DFT results

harmonic transition-state theory on RPBE//rev-vdW-DF2 predicts that the reaction SiICH3* → CH3* + SiI* on Si/Ti-terminated C54-TiSi2(131) (axes a < b < c) has a log10 of the rate constant of the forward reaction in s⁻¹ at 200 °C of -3.5, a log10 of the rate constant of the forward reaction in s⁻¹ at 300 °C of -0.7, a log10 of the rate constant of the forward reaction in s⁻¹ at 400 °C of 1.3 and a 300 °C reverse rate constant per site at unit coverages, log10(k/s⁻¹) of -2.2.

harmonic transition-state theory on rev-vdW-DF2 gives the reaction CH3OH* → CH3* + OH* on Ru(10-15) precovered with 8.9 O per nm² (1.35 nm² cell) (remark: this method missed its lab check on clean surfaces' barriers; the search may have missed a lower arrangement of the layer) a log10 of the rate constant of the forward reaction in s⁻¹ at 200 °C of -4.8, a log10 of the rate constant of the forward reaction in s⁻¹ at 300 °C of -1.6, a log10 of the rate constant of the forward reaction in s⁻¹ at 400 °C of 0.6 and a log10 of the reactive uptake coefficient at 300 °C, excluding site blocking by the layer of -9.3.

harmonic transition-state theory on r²SCAN+rVV10//rev-vdW-DF2 predicts that CH₃OH(a) → CH₃(a) + OH(a) at the Al-terminated Ni₂Al₃(10-11) surface (remark: the same calculation in rev-vdW-DF2 missed its lab check on barriers) has a log10 of the rate constant of the forward reaction in s⁻¹ at 200 °C of 5.2, a log10 of the rate constant of the forward reaction in s⁻¹ at 300 °C of 6.7, a log10 of the rate constant of the forward reaction in s⁻¹ at 400 °C of 7.9, a 300 °C reverse rate constant per site at unit coverages, log10(k/s⁻¹) of -15.0 and a log10 of the reactive sticking coefficient at 300 °C of -0.8.

harmonic transition-state theory on rev-vdW-DF2 gives the reaction Mo(N(CH3)2)4* + H* → Mo(N(CH3)2)3* + HN(CH3)2* on Si-terminated hexagonal MoSi2(10-11) (remark: this method missed its lab check on barriers; only an estimate, as no saddle converged; further bonds break past the saddle) a log10 of the site-normalized forward rate constant in s⁻¹ at unit coverages, 200 °C of 5.1, a log10 of the site-normalized forward rate constant in s⁻¹ at unit coverages, 300 °C of 6.9, a log10 of the site-normalized forward rate constant in s⁻¹ at unit coverages, 400 °C of 8.2 and a 300 °C reverse rate constant per site at unit coverages, log10(k/s⁻¹) of -4.5.

harmonic transition-state theory on rev-vdW-DF2 gives the reaction MoCp2Cl2* + O* → MoCpCl2* + cyclo[CH(O)CHCHCHCH]* on Mo(110) precovered with 9.1 O per nm² (1.75 nm² cell) (remark: this method missed its lab check on clean surfaces' barriers; the barrier may be far too high, as the path may not begin at the reactant's lowest pose; only an estimate, as no saddle converged; may be too fast, as any rise to the separated fragments isn't counted) a log10 of the site-normalized forward rate constant in s⁻¹ at unit coverages, 200 °C of 3.4, a log10 of the site-normalized forward rate constant in s⁻¹ at unit coverages, 300 °C of 5.0 and a log10 of the site-normalized forward rate constant in s⁻¹ at unit coverages, 400 °C of 6.2.

harmonic transition-state theory on optB88-vdW//rev-vdW-DF2 predicts that the reaction Co(tmeda)Cl* → CoCl* + tmeda* on Co/Si-terminated CoSi2(110) (tmeda: tetramethylethylenediamine) (remark: the same calculation in rev-vdW-DF2 missed its lab check on barriers; DFT didn't follow the whole path) has a log10 of the rate constant of the forward reaction in s⁻¹ at 200 °C of 3.7, a log10 of the rate constant of the forward reaction in s⁻¹ at 300 °C of 5.3, a log10 of the rate constant of the forward reaction in s⁻¹ at 400 °C of 6.4 and a 300 °C reverse rate constant per site at unit coverages, log10(k/s⁻¹) of 0.5.

harmonic transition-state theory on optB88-vdW//rev-vdW-DF2 gives the elementary step N₂* → 2N* on Ir(211) in the presence of 9.1 NH* per nm² (1.09 nm² cell) (remark: the same calculation in rev-vdW-DF2 missed its lab check on clean surfaces' barriers; the layer rearranges into a higher form than its reference, and a lower one may exist; the barrier may be too high, as the path starts above the reactants' lowest state) a log10 of the rate constant of the forward reaction in s⁻¹ at 200 °C of -16.2, a log10 of the rate constant of the forward reaction in s⁻¹ at 300 °C of -11.4 and a log10 of the rate constant of the forward reaction in s⁻¹ at 400 °C of -7.9.

harmonic transition-state theory on RPBE//rev-vdW-DF2 gives the reaction Rh(acac)(CO)2* → Rh(CH3C(O)CHC(CH2)O)(CO)2* + H* on Rh(111) precovered with 15.9 Zn per nm² (1.57 nm² cell, acac: acetylacetonate) (remark: may be too fast, as any rise to the separated fragments isn't counted; the reactant is unbound in this method, so this means little) a log10 of the rate constant of the forward reaction in s⁻¹ at 200 °C of -8.2, a log10 of the rate constant of the forward reaction in s⁻¹ at 300 °C of -4.7 and a log10 of the rate constant of the forward reaction in s⁻¹ at 400 °C of -2.2.